According to GW (G₀W₀@HSE06), CdAg₂GeS₃Te [Cm] has a theoretical band-gap energy of 1.40 eV.

According to HSE06, ZrHf₂O [Cc] has a density of states N(E) averaged over approximately EF ± 0.2 eV of 0.218 states/eV per atom.

At the GW (G₀W₀@r²SCAN) level, BiBaSe₂F [P4/nmm] (+1.5% uniaxial strain along [110], other dimensions held) shows a theoretical band-gap energy of 1.14 eV.

At the optPBE-vdW level, Hf2VSe4Te2 [P3m1] (remark: doubtful: it includes the strain energy of another functional's geometry) shows a formation energy of -0.88 eV atom⁻¹.

At the r2SCAN level, VTa₂HfO₈ [C222] shows a density ρ of 7.623 g cm⁻³, an average nearest-neighbor distance ⟨dNN⟩ of 1.999 Å, a lattice parameter along the a axis of 5.591 Å, a length of lattice vector b of 10.02 Å, a c lattice constant of 5.596 Å and an average Ta-site bond length (6 nearest neighbors) of 1.998 Å.

According to PBEsol, AgCd2GaS4 [I-42m] has a formation energy of -0.58 eV atom⁻¹.

At the HSE06 level, LiNbO3-type SnZnO₃ [R3c] (+3.6% uniaxial strain along [1-100]) shows an avg. transverse strain εT of -1.137 %.

According to HSE06, Cu₃W [Immm] has a theoretical band-gap energy of 0.00 eV.

According to GW (G₀W₀@PBEsol), Hf2PtS2Se4 [Cm] (+2% uniaxial strain along [001]) has a theoretical band-gap energy of 1.51 eV.

According to r2SCAN, Pd₂PuSi₂ [I4/mmm] (+0.8% biaxial strain in the (110) plane) has a theoretical band-gap energy of 0.00 eV.

According to PET-OMAD-S (machine-learned potential), CdPb₃S₂Se₂ [R3m] (-0.75% biaxial strain in the (11-20) plane) has a strain energy of 0.652 meV atom⁻¹ and an average in-plane stress (tensile positive) of -0.561 GPa.

At the LDA level, ZrSr₂O₂Te₂ [I4/mmm] shows a ΘD (elastic) of 332.6 K and a median photon energy of the optical transitions of 3.994 eV.